When cubic SrTiO3 (Pm-3m) with Ge on 3.7% of the Ti sites (6.2×10²⁰ cm⁻³) (periodic array of neutral dopants, at the undoped r2SCAN lattice, no spin-orbit coupling) is calculated with TASK on r2SCAN geometries (remark: not checked against measurements), the band velocity relative to the undoped band's (corrected for the array's band folding, conduction band, at the level that one electron per dopant would reach) is 1.01, the spectral weight kept by the unfolded band (conduction band, at the level that one electron per dopant would reach) is 80 %, the share of the band on Ge (conduction band, at the level that one electron per dopant would reach) is 0.0 % and the share of the band on the replaced atom before doping (conduction band, at the level that one electron per dopant would reach) is 3.6 %.
When rutile GeO2 (P42/mnm) with H at 2.08% of the O positions and a dopant density of 1.5 × 10²¹ /cm³ (periodic array of neutral dopants, at the undoped r2SCAN lattice, no spin-orbit coupling) is calculated with HSE06 on r2SCAN geometries (remark: not checked against measurements; the mass is rough, as the band is strongly mixed), the band velocity relative to the undoped band's (corrected for the array's band folding, at the Fermi surface) is 0.64.
We ran r²SCAN on Se-doped GaP (F-43m, 7.7×10²⁰ cm⁻³, 3.12% of P sites substituted) (periodic array of neutral dopants, at the undoped r2SCAN lattice, no spin-orbit coupling) (remark: not checked against measurements) and found that its band velocity relative to the undoped band's (corrected for the array's band folding, at the Fermi surface) is 1.01, its spectral weight kept by the unfolded band (at the Fermi surface) is 84 %, its share of the band on Se (at the Fermi surface) is 3.0 % and its share of the band on the replaced atom before doping (at the Fermi surface) is 1.2 %.
We ran LAK on r2SCAN geometries on P63mc GaN containing 2.7×10²¹ cm⁻³ of Hf_Ga substitutional defects (6.25% of Ga sites) (periodic array of neutral dopants, at the undoped r2SCAN lattice, no spin-orbit coupling) (remark: not checked against measurements; the mass is rough, as the band is strongly mixed) and found that its band velocity relative to the undoped band's (corrected for the array's band folding, at the Fermi surface) is 0.84.
We ran TASK on r2SCAN geometries on R3m-phase InGaZnO4 doped on the O site at S/(S + O) = 2.78 at.% (1.4×10²¹ S atoms/cm³) (crystal with Ga and Zn in separate layers, periodic array of neutral dopants, site beside 1 Ga and 3 Zn, at the undoped r2SCAN lattice, site symmetry m, no spin-orbit coupling) (remark: not checked against measurements; another form is close in energy, and other methods may prefer it) and found that its band velocity relative to the undoped band's (corrected for the array's band folding, conduction band, at the level that one electron per dopant would reach) is 1, its spectral weight kept by the unfolded band (conduction band, at the level that one electron per dopant would reach) is 97 %, its share of the band on S (conduction band, at the level that one electron per dopant would reach) is 1.4 % and its share of the band on the replaced atom before doping (conduction band, at the level that one electron per dopant would reach) is 1.1 %.
We ran TASK on r2SCAN geometries on Si (Fd-3m) with O on 1.56% of the Si sites (7.7×10²⁰ cm⁻³) (periodic array of neutral dopants, at the undoped r2SCAN lattice, site symmetry mm2, no spin-orbit coupling) (remark: not checked against measurements) and found that its band velocity relative to the undoped band's (corrected for the array's band folding, conduction band, at the level that one electron per dopant would reach) is 0.93, its spectral weight kept by the unfolded band (conduction band, at the level that one electron per dopant would reach) is 77 %, its share of the band on O (conduction band, at the level that one electron per dopant would reach) is 1.2 % and its share of the band on the replaced atom before doping (conduction band, at the level that one electron per dopant would reach) is 1.6 %.
When γ-InSe (R3m) with Cl on 2% of the Se sites (3.4×10²⁰ cm⁻³) (bulk layered crystal, periodic array of neutral dopants, site beside 3 In (in its layer's upper half, along z), at the undoped r2SCAN+rVV10 lattice, no spin-orbit coupling) is calculated with TASK on r2SCAN+rVV10 geometries (remark: not checked against measurements; the band is ill-defined at some k-points), the band velocity relative to the undoped band's (corrected for the array's band folding, at the Fermi surface) is 0.90, the spectral weight kept by the unfolded band (at the Fermi surface) is 70 %, the share of the band on Cl (at the Fermi surface) is 5.0 % and the share of the band on the replaced atom before doping (at the Fermi surface) is 0.8 %.
We ran LAK on r2SCAN geometries on InGaZnO4 (R3m) with La on 6.25% of the Ga sites (7.7×10²⁰ cm⁻³) (crystal with Ga and Zn in separate layers, periodic array of neutral dopants, at the undoped r2SCAN lattice, no spin-orbit coupling) (remark: not checked against measurements) and found that its band velocity relative to the undoped band's (corrected for the array's band folding, conduction band, at the level that one electron per dopant would reach) is 0.98, its spectral weight kept by the unfolded band (conduction band, at the level that one electron per dopant would reach) is 95 %, its share of the band on La (conduction band, at the level that one electron per dopant would reach) is 0.9 % and its share of the band on the replaced atom before doping (conduction band, at the level that one electron per dopant would reach) is 1.0 %.